Simulation summary

r2SCAN+rVV10 shifted to the HSE06 gap gives GeH₂I₂ [C2/m] a refractive index at 589 nm for light polarized along c of 2.49, a n_b(589 nm) of 2.76 and a refractive index n at 589 nm for polarisation normal to (100) of 2.78.